PET-OMAD-S (machine-learned potential) predicts that Be<sub>2</sub>Bi<sub>2</sub>LiNa [P-3m1] has a V/N of 21 A^3/atom.

r²SCAN+SOC predicts that BeZn4SSe4 [R3m] has a V/N of 21 A^3/atom.

r²SCAN gives O<sub>3</sub>Sr<sub>2</sub>Zn [Pnma] (-1% equibiaxial strain in (100)) a V/N of 14 A^3/atom.

EAM (force field) gives β1-Cu3Al [Fm-3m] (-1% uniaxial strain along [001]) a V/N of 13 A^3/atom.

r²SCAN+SOC predicts that Ba2AuSb [Fm-3m] has a V/N of 35 A^3/atom.

MACE-MPA-0 (machine-learned potential) gives Pt3P2 [P-4m2] a V/N of 16 A^3/atom.

r²SCAN gives BrFr<sub>2</sub>I<sub>3</sub>Tl<sub>2</sub> [Pm] a V/N of 50 A^3/atom.

HSE predicts that Zr4NiCu3 [P4/mmm] has a V/N of 17 A^3/atom.

r²SCAN+D3(BJ) predicts that CaGa<sub>2</sub>N<sub>4</sub>Si [I-42m] (at p = 12 GPa) has a V/N of 11 A^3/atom.

AM05 gives CrAs2 [C2/m] a V/N of 15 A^3/atom.

r²SCAN gives Mg<sub>3</sub>O<sub>8</sub>SiZn<sub>3</sub> [C2/m] a V/N of 10 A^3/atom.

r²SCAN gives Li<sub>2</sub>S<sub>2</sub>Se<sub>2</sub>SiZn [C2] a V/N of 21 A^3/atom.